DFT results

rev-vdW-DF2 gives solid Sn(C10H21N2)(hmds) (C10H21N2 has SMILES CC(C)(C)N=CC[N-]C(C)(C)C) (molecular crystal, space group P-1, 2 formula units per primitive cell, an ordered model of a disordered crystal) an average Sn–N bond length of 2.230 Å, a shortest intermolecular H···H distance of 2.11 Å, a shortest intermolecular d(C···H) of 2.80 Å, a shortest intermolecular C···C distance of 3.57 Å and a shortest intermolecular d(Sn···C) of 4.26 Å.